- Fe$_5$Ni$_2$ (C2/m, monoclinic), (100) slab, d$_{slab}$ = 12.2 Å: PET-OMat-S (machine-learned potential) surface energy σ 2.32 J m-2
- Ga$_5$InSeTe$_5$ (Cm, monoclinic): MACE-MPA-0+D3(BJ) (machine-learned potential) mean atomic volume 29.4 Å3/atom
- OSn (Pmn2$_1$, orthorhombic), atomically thin sheet, 3-layer: PBE+D3(BJ) EA 3.30 eV [measured: OSn (P4/nmm): electron affinity 3.8 eV (printed film about 4 nm thick, UPS)]
- Cd$_5$S$_3$Se$_2$ (I-4m2, tetragonal), (100) slab, d$_{slab}$ = 8.4 Å: LDA ionization potential (IP) 6.05 eV